First-principles data

intermetallic MgHf2Pd9 [P4/mmm, tetragonal], Mg_{Hf}^0, 24-atom cell
functional: TASK
density of states within about 0.4 eV of the Fermi level: 0.600 states/eV per atom

intermetallic ZrTa3Ga2 [Fmm2, orthorhombic], (110) surface plane, 8.9 Å film
functional: PET-OMAD-S (machine-learned potential)
surface energy: 2.2 J/m²

ScTi2Fe3 [P4/mmm], (110) surface, 12.5 Å film
functional: optPBE-vdW
work function: 4.3 eV

hafnium zirconium nitride Hf6Zr2N [Fm-3m, cubic]
functional: r2SCAN
density of states within about 0.2 eV of the Fermi level: 0.988 states/eV per atom

intermetallic TiTaW4 [Cmmm, orthorhombic]
functional: PBEsol
lowest optical phonon at the zone centre (negative if imaginary): 143.8 cm⁻¹

intermetallic Zr6MoAg [C2/m, monoclinic], (100) surface plane, 7.0 Å film
functional: LDA
work function: 4.2 eV

hafnium nickel arsenide HfNi2As2 [P-3m1, trigonal], Pt_{Ni}, 1 in 12
functional: PBEsol
density of states within about 0.4 eV of the Fermi level: 0.577 states/eV per atom

aluminum chloride, Sn_{Al} in a sheet, 1 in 8
functional: r2SCAN
net spin moment of the cell: 1 μB
largest spin moment on one atom: 0.307 μB

Sc2SbS [R3m, rhombohedral], (11-20) surface plane, 5.6 Å film
functional: r2SCAN+SOC
surface energy: 1.0 J/m²

K2Hg2SO3Cl4 [P2_1/m, monoclinic], S_{Hg}^0 (next to 2 Cl), 24-atom cell, from the pure elements
functional: LDA
defect formation energy: 2.3 eV

Y3PSe2 [P-3m1, trigonal]
functional: PET-OMat-S (machine-learned potential)
elastic constant C44: 61.44 GPa
Poisson's ratio (Hill average): 0.272
longitudinal speed of sound in a polycrystal: 4.923 km/s
transverse speed of sound in a polycrystal: 2.756 km/s
elastic Debye temperature: 318.3 K

lanthanum silver telluride LaAg8Te6 [R-3, rhombohedral], In_{Ag} (7-fold site), 1 in 16
functional: r2SCAN
lattice constant a: 7.897 Å
lattice constant c: 23.09 Å
mean distance from the doped site to its 7 nearest neighbours: 3.240 Å
change in volume per atom: 1.288 %

strontium calcium oxide SrCaO4 [C2/m, monoclinic], (010) surface plane, 9.5 Å film
functional: LDA
calculated band gap: 1.9 eV

Ta4Rh5In [P4/mmm]
functional: PBEsol
remark: without LO-TO splitting
top optical phonon: 201 cm⁻¹

Ba2RuIrGa6 [Fm-3m], Au substituting for Ru, 1 in 4
functional: r2SCAN
remark: doubtful
substitution energy: 0.5 eV

intermetallic ZrV4Ru5 [P4/mmm, tetragonal], v_{Zr}^0, 40-atom cell
functional: r2SCAN
mean outward shift of the defect site's first shell of neighbours: -0.031 Å
largest shift of a host atom: 0.073 Å